Calculated properties

Compound, Space group, Method, Result
orthorhombic CaO3Rh, "Cmcm, No. 63", r2SCAN, shear modulus 85 GPa; Young's modulus 219 GPa
tetragonal O6SbTiV, "P42nm, No. 102", r2SCAN+U, volume 10.8 Å³ per atom
cubic CoGeMnNi, "F-43m, No. 216", r2SCAN, shear modulus 85 GPa; Young's modulus 219 GPa
monoclinic Cu2KO12Rh6, "C2/m, No. 12", r2SCAN, volume 12.9 Å³ per atom
pyrochlore Lu2O7V2, -, r2SCAN, volume 11.0 Å³ per atom
rhombohedral Hf3N4Rb, "R-3m, No. 166", r2SCAN, density 10.26 g/cm³; energy above competing phases 30 meV/atom; cohesive energy 6.49 eV/atom; states at Fermi level 0.15 per eV per atom
hexagonal SiTi2, "P-62m, No. 189", r2SCAN, net moment 0.00 μB per atom
triclinic GdHfO28Si8Y6, "P1, No. 1", r2SCAN, density 4.55 g/cm³; energy above competing phases 61 meV/atom; cohesive energy 6.87 eV/atom
CdSb2O6, P312, r2SCAN, net moment 0.00 μB per atom
Lu3Al5O12, Ia-3d, r2SCAN, volume 10.6 Å³ per atom
tetragonal Ga2HgS2Se2, "P-4m2, No. 115", r2SCAN+rVV10, energy of formation -0.47 eV per atom
monoclinic Co2Rh, "C2/m, No. 12", r2SCAN, net moment 1.63 μB per atom
Ti4Cd3ZnB7, P-3m1, r2SCAN, elongation of the equilibrium shape 1; flatness of the equilibrium shape 8.7; share of the equilibrium shape on its main form of face 82 %; mean surface energy of the equilibrium shape 0.68 J/m²
tetragonal CN4Ti8, "P-4m2, No. 115", r2SCAN, bulk modulus 215 GPa
trigonal C12GeSi11, "P31m, No. 157", r2SCAN, bulk modulus 225 GPa
Hf2(BO4)(AsO4), I-4, r2SCAN, density 8.36 g/cm³; energy above competing phases 148 meV/atom; cohesive energy 6.40 eV/atom